DFT results

rubidium ozonide (space group P2_1)
functional: DFT-r2SCAN
electron density of states mass: 12 m_e
effective density of conduction states at 300 K: 1e+21 per cm³
distance to the next conduction band of its spin: 3.65 eV
hole mass: 13 m_e
hole density of states mass: 12 m_e
effective density of valence states at 300 K: 1.1e+21 per cm³

rubidium copper gallium chloride RbCuGa2Cl8 (space group P-3)
functional: r²SCAN+rVV10
electron density of states mass: 0.49 m_e
effective density of conduction states at 300 K: 8.5e+18 per cm³
distance to the next conduction band: 0.81 eV
hole mass: 33 m_e
hole density of states mass: 30 m_e
effective density of valence states at 300 K: 4.2e+21 per cm³

cesium beryllium plutonium sulfide CsBePuS3 (space group P2_1/m)
functional: r²SCAN+rVV10
electron density of states mass: 14 m_e
effective density of conduction states at 300 K: 1.3e+21 per cm³
distance to the next conduction band of its spin: 0.00 eV
distance to the conduction bottom of the other spin: 1.04 eV
hole mass: 5.8 m_e
hole density of states mass: 6.5 m_e

magnesium tin bromide Mg2SnBr6 (space group P-31m)
functional: r²SCAN+rVV10
electron density of states mass: 1.7 m_e
effective density of conduction states at 300 K: 5.5e+19 per cm³
distance to the next conduction band: 0.70 eV
hole mass: 1.6 m_e
hole density of states mass: 2.0 m_e
effective density of valence states at 300 K: 6.9e+19 per cm³

potassium zinc tin silicide K4Zn2SnSi (space group Amm2)
functional: DFT-r2SCAN
electron density of states mass: 1.1 m_e
effective density of conduction states at 300 K: 2.9e+19 per cm³
distance to the next conduction band: 0.63 eV
hole mass: 1.0 m_e
hole density of states mass: 1.1 m_e
effective density of valence states at 300 K: 3e+19 per cm³

strontium chromium oxide Sr3Cr2O8 (space group C2)
functional: r²SCAN+U
electron density of states mass: 9.1 m_e
effective density of conduction states at 300 K: 6.9e+20 per cm³
distance to the next conduction band of its spin: 0.00 eV
distance to the conduction bottom of the other spin: 0.88 eV
hole mass: 5.0 m_e
hole density of states mass: 4.7 m_e

cesium actinium selenide CsAcSe2 (space group R-3m)
functional: r²SCAN+rVV10
electron density of states mass: 1.3 m_e
effective density of conduction states at 300 K: 3.5e+19 per cm³
distance to the next conduction band: 2.17 eV
hole mass: 1.5 m_e
hole density of states mass: 3.7 m_e
effective density of valence states at 300 K: 1.8e+20 per cm³

C4H8O2 (space group P-1)
functional: r²SCAN+rVV10
electron density of states mass: 11 m_e
effective density of conduction states at 300 K: 9.7e+20 per cm³
distance to the next conduction band: 0.00 eV
hole mass: 5.0 m_e
hole density of states mass: 7.0 m_e
effective density of valence states at 300 K: 4.6e+20 per cm³

C12H9CdCl2N3 (space group P-1)
functional: r²SCAN+rVV10
electron density of states mass: 7.1 m_e
effective density of conduction states at 300 K: 4.7e+20 per cm³
distance to the next conduction band: 0.02 eV
hole mass: 6.1 m_e
hole density of states mass: 7.1 m_e
effective density of valence states at 300 K: 4.8e+20 per cm³

thallium cerium copper sulfide TlCe2CuS4 (space group Cmcm)
functional: DFT-r2SCAN
electron density of states mass: 2.3 m_e
effective density of conduction states at 300 K: 8.9e+19 per cm³
distance to the next conduction band of its spin: 0.00 eV
hole density of states mass: 25 m_e
effective density of valence states at 300 K: 3.2e+21 per cm³
distance to the next valence band of its spin: 0.00 eV

CsBCl4 (space group P4_2/nmc)
functional: r²SCAN+rVV10
electron density of states mass: 0.75 m_e
effective density of conduction states at 300 K: 1.6e+19 per cm³
distance to the next conduction band: 0.64 eV
hole mass: 2.6 m_e
hole density of states mass: 3.7 m_e
effective density of valence states at 300 K: 1.8e+20 per cm³

Gd3CI3 (space group P2_1/m)
functional: r²SCAN+rVV10
electron density of states mass: 2.7 m_e
effective density of conduction states at 300 K: 1.1e+20 per cm³
distance to the next conduction band of its spin: 0.38 eV
hole mass: 0.64 m_e
hole density of states mass: 4.2 m_e
effective density of valence states at 300 K: 2.2e+20 per cm³